We ran DFT (PBE) on a neutral Na interstitial in NaAlSi (space group Cmme) (under -1% of biaxial strain in the (110) plane, 24-atom cell) and found that its near-Fermi-level density of states (DOS, window half-width ≈ 0.4 eV) is 0.161 states/eV per atom.

When kappa-phase Hf9W4S is calculated with PBE+rVV10L, the near-Fermi-level density of states (DOS, window half-width ≈ 0.4 eV) is 0.820 states/eV per atom.

We ran DFT (PBE) on a neutral missing P atom in Na2Re2AsP (space group P4mm) (biaxial ε_∥ = +3% on (001), 24 atoms/cell) and found that its near-Fermi-level density of states (DOS, window half-width ≈ 0.4 eV) is 0.604 states/eV per atom.

We ran PBEsol+D3(BJ) on an O dopant on a N site (site 1 of 5) in Ga5AlN5P (space group P3m1) (x_O = 20%) and found that its near-Fermi-level density of states (DOS, window half-width ≈ 0.4 eV) is 0.141 states/eV per atom.

We ran DFT (PBEsol) on Ag substituting for Ni (next to 4 Ni and 6 Si) in CoNi3Si4 (space group Pmn21) (8.33% Ag) and found that its near-Fermi-level density of states (DOS, window half-width ≈ 0.4 eV) is 0.295 states/eV per atom.

We ran DFT (PBE) on neutral antisite Co on the Fe sublattice in B2 CoFe (periodic cell with 32 atoms) and found that its near-Fermi-level density of states (DOS, window half-width ≈ 0.4 eV) is 0.704 states/eV per atom, its spin polarization around the Fermi energy is -56.85 %, its total magnetization of the cell is 72.16 μ_B and its maximum local spin moment is 2.839 μ_B.

When HfTi5N6 (space group P2/m) is calculated with DFT (r2SCAN), the near-Fermi-level density of states (DOS, window half-width ≈ 0.4 eV) is 0.403 states/eV per atom.

When an Au dopant on an Ag site (14-fold site) in Mg3Ag4In (space group R-3m) (1 out of 16) is calculated with DFT (r2SCAN), the near-Fermi-level density of states (DOS, window half-width ≈ 0.4 eV) is 0.251 states/eV per atom.

We ran DFT (PBE) on Sr3ZrTiRuO9 (space group P3m1) and found that its near-Fermi-level density of states (DOS, window half-width ≈ 0.4 eV) is 0.198 states/eV per atom, its spin polarization around the Fermi energy is -63.92 % and its maximum local spin moment is 1.385 μ_B.

When Bi substituting for Zr in ZrN (space group P63/mmc) (1 in 18) is calculated with DFT (PBEsol), the near-Fermi-level density of states (DOS, window half-width ≈ 0.4 eV) is 0.275 states/eV per atom.

When Ta2NbGe6 (space group C222) is calculated with DFT (PBEsol), the near-Fermi-level density of states (DOS, window half-width ≈ 0.4 eV) is 0.347 states/eV per atom.

We ran revPBE on YHfNi4 (space group F-43m) and found that its near-Fermi-level density of states (DOS, window half-width ≈ 0.4 eV) is 0.744 states/eV per atom.

When a Pb dopant on a Bi site in ZnBi (space group Pbca) (x_Pb = 12.5%) is calculated with DFT (LDA), the near-Fermi-level density of states (DOS, window half-width ≈ 0.4 eV) is 0.286 states/eV per atom.

When In substituting for Si in Ni2GeSi (space group P21/m) (1 in 8) is calculated with DFT (PBEsol), the near-Fermi-level density of states (DOS, window half-width ≈ 0.4 eV) is 0.293 states/eV per atom.

We ran DFT (PBEsol) on D023 Pd3Tl (remark: doubtful) and found that its near-Fermi-level density of states (DOS, window half-width ≈ 0.4 eV) is 0.438 states/eV per atom.

When a Cl dopant on a S site (next to 3 Mo) in TaMoS2Se2 (space group P3m1) (biaxial ε_∥ = -1.5% on (0001), 12.5% Cl) is calculated with optB86b-vdW (remark: doubtful: the average over energy may be far from the value at the Fermi level itself, and can even change the other way), the near-Fermi-level density of states (DOS, window half-width ≈ 0.4 eV) is 0.441 states/eV per atom.

We ran DFT (LDA) on MoN (space group P63/mmc) (with -0.8% equibiaxial strain applied parallel to (0001)) and found that its near-Fermi-level density of states (DOS, window half-width ≈ 0.4 eV) is 0.403 states/eV per atom.

When an As dopant on a Sn site in SnSi7 (space group P3m1) (1 out of 4) is calculated with DFT (PBEsol), the near-Fermi-level density of states (DOS, window half-width ≈ 0.4 eV) is 0.139 states/eV per atom.

We ran DFT (PBE) on a neutral missing Bi atom in SnBi (space group Imm2) (biaxial ε_∥ = +2.4% on (100), 32 atoms/cell) and found that its near-Fermi-level density of states (DOS, window half-width ≈ 0.4 eV) is 0.525 states/eV per atom.

When Nb2CSn MAX phase is calculated with DFT (PBE), the near-Fermi-level density of states (DOS, window half-width ≈ 0.4 eV) is 0.486 states/eV per atom.

We ran DFT (LDA) on a neutral Ni vacancy in KNi2Se2 (space group I4/mmm) (25-atom cell) and found that its near-Fermi-level density of states (DOS, window half-width ≈ 0.4 eV) is 1.075 states/eV per atom.

When a neutral missing C atom (next to 2 Nb and 3 Ta) in TaNbC2 (space group P-6m2) (periodic cell with 32 atoms) is calculated with SCAN, the near-Fermi-level density of states (DOS, window half-width ≈ 0.4 eV) is 0.380 states/eV per atom.

We ran r²SCAN+SOC on Zn substituting for Pt (next to 2 Al, 4 Cu and 6 Pt) in Pt5Cu3Al2 (space group C2/m) (20% Zn) and found that its near-Fermi-level density of states (DOS, window half-width ≈ 0.4 eV) is 0.448 states/eV per atom.

When neutral antisite Mo on the W sublattice (site 1 of 2) in NbW2MoSe8 (space group Pmm2) (periodic cell with 24 atoms) is calculated with DFT (LDA), the near-Fermi-level density of states (DOS, window half-width ≈ 0.4 eV) is 0.265 states/eV per atom.